PET-OMat-S (machine-learned potential) predicts that the (100) surface of TiSe (space group Pnma) (6.4 Å film) has an E_surf of 1.04 J m-2.
rev-vdW-DF2 predicts that MoPI (space group P6₃mc, #186) has a density of states within about 0.2 eV of the Fermi energy of 0.293 states/eV per atom.
GGA-PBEsol predicts that In-site Er in rhombohedral ordered In0.5Al1.5O3 (space group R3) (1-in-4 replacement) has a net magnetic moment of the simulation cell (spin only) of 3 μB and a largest single-site spin moment (m_max) of 2.877 μB.
PET-MAD-S 1.6 (machine-learned potential) gives TaWMoP3 (space group Amm2) a bulk modulus B0 of 207 GPa.
r2SCAN meta-GGA predicts that the (010) surface of NiCu5 (space group C2/m) (3.6 Å film) (remark: doubtful) has a density of states within about 0.2 eV of the Fermi energy of 0.406 states/eV per atom.
GGA-PBEsol gives the point defect B_Si (site 2 of 6) in ordered Sn₀.₂₅Si₀.₇₅ (space group R3m, #160) (1 out of 24) a unit-cell parameter a of 3.978 angstrom, a c-axis lattice parameter of 39.66 angstrom, a mean dopant-site bond length (CN = 4) of 2.202 angstrom and a ΔV_atom/V_atom of -2.838 %.
GGA-PBEsol predicts that Mg₂SnGe₅O₈ (space group Pm, #6) (remark: doubtful: the cell and its end members may not have kept one structure) has an excess enthalpy over a mechanical mixture of P21/m MgSn₃O₄ and P21/m MgGe₃O₄ of -0.134 meV atom⁻¹.
GGA-PBEsol gives the (100) surface of HfW (space group Cmmm) (10.0 Å film) a theoretical E_gap of 0.00 eV.
GGA-PBEsol gives the (010) SrGa₂Al₂ surface (space group Imm2, #44) (t_film = 4.5 Å) an E_surf of 0.90 J m-2.
DFT-LDA predicts that a nanosheet of La₂GeBr₂ (space group R3̄m, #166) (1L nanosheet) has a theoretical E_gap of 0.40 eV.
r2SCAN meta-GGA gives ordered Ta₀.₅Nb₀.₅C (space group P4/mmm, #123) an atomic volume of 11.2 Å³/atom.
GGA-PBEsol predicts that the (110) surface of WMoN (space group I41md) (6.0 Å film) has a work function φ of 4.30 eV.
GGA-PBE gives Li₂CaSi (space group P4/mmm, #123) a unit-cell parameter a of 3.552 angstrom, a c-axis lattice parameter of 6.616 angstrom, a theoretical density of 1.632 g/cm³, an average nearest-neighbor distance ⟨dNN⟩ of 2.747 angstrom and a minimum interatomic distance of 2.465 angstrom.
r2SCAN meta-GGA gives the point defect Geᵢ⁰ in ordered PtGe₀.₅Si₀.₅ (space group Pmc2₁, #26) (supercell of 32 atoms) a density of states within about 0.4 eV of the Fermi energy of 0.263 states/eV per atom.
GGA-PBE predicts that the (112̄0) delafossite PtCoO₂ surface (t_film = 8.4 Å) (remark: doubtful: it includes the strain energy of another functional's geometry) has an E_surf of 1.61 J m-2.
r2SCAN meta-GGA predicts that Ga substituting for Zn (site 1 of 2) in MgZnTe2 (space group R3m) (1 in 8) has a unit-cell parameter a of 4.466 angstrom, a c-axis lattice parameter of 43.77 angstrom, a mean dopant-site bond length (CN = 4) of 2.797 angstrom and a ΔV_atom/V_atom of 1.255 %.
GGA-PBE gives the point defect V_Ru⁰ (next to 6 Ge, 6 Ru and 1 Si) in ordered RuGe₀.₇₅Si₀.₂₅ (space group R3, #146) (relative to the pure elements, supercell of 32 atoms) (remark: doubtful: it includes the strain energy of another functional's geometry) an E_f of 0.44 eV.
GGA-PBEsol gives the (100) ordered Ga₀.₅Al₀.₅N surface (space group Pmn2₁, #31) (t_film = 4.7 Å) an electron affinity χ of 3.88 eV.
DFT-LDA predicts that the (100) CoNiSi₄ surface (space group C2/m, #12) (t_film = 18.5 Å) has a density of states within about 0.2 eV of the Fermi energy of 0.202 states/eV per atom.
GGA-PBEsol predicts that the (0001) Lu₂S₃ surface (space group R3̄c, #167) (t_film = 9.0 Å) has an E_surf of 0.24 J m-2.
GGA-PBEsol gives Zn₂CdS₃ (space group Cmc2₁, #36) (remark: doubtful: it includes the strain energy of another functional's geometry) an excess enthalpy over a mechanical mixture of P63mc CdS and P63mc ZnS of 2.845 meV atom⁻¹.
vdW-DF-C09 gives the (100) Ti₂Cu surface (space group I4/mmm, #139) (t_film = 5.8 Å) a density of states within about 0.2 eV of the Fermi energy of 1.380 states/eV per atom.
r2SCAN meta-GGA predicts that TaWGe2Si2 (space group Amm2) has a theoretical E_gap of 0.00 eV.
r2SCAN meta-GGA predicts that the (010) surface of HfTiO4 (space group P21212) (10.1 Å film) has an E_surf of 1.42 J m-2.